DFT results

hydroxylated monoclinic HfO<sub>2</sub>(-111) with terminal and bridging OH densities of 2.3 and 2.3 nm⁻² respectively, band of the C-C stretch of CH bonded to two C (the 2nd highest in wavenumber of 3 such; one mode per cell) at the reacting site after the step OH* + aniline → NHPh* + H2O, 1.3 nm² cell
functional: DFT-PBEsol
remark: such values missed their lab check in r2SCAN+rVV10; the product may have lower forms
harmonic vibrational wavenumber ν̃: 1361 cm^-1